Computed values

We ran LAK on r2SCAN geometries on a Ga atom (with a share of the trapped electrons; neighbours O at 1.93, 1.94 and 2.05 Å; nearest metal Zn at 2.70 Å; 1.95 Å from the defect) at an O vacancy holding one H (charge -1; as H on metal; the missing O was bonded to 1 In, 2 Ga and 1 Zn; nearest metals Ga at 2.0 Å, Zn at 2.0 Å, Ga at 2.2 Å, In at 2.4 Å and Zn at 3.3 Å) in a-InGaZnO₄ (remark: such values missed their lab check; a learned potential made the glass; it may ionize in a larger cell; metals trap two of the electrons, and in HSE06 such forms are almost never as stable as charge +1) and found that its C_Q(⁷¹Ga) is 30.9 MHz and its EFG asymmetry parameter η is 0.44.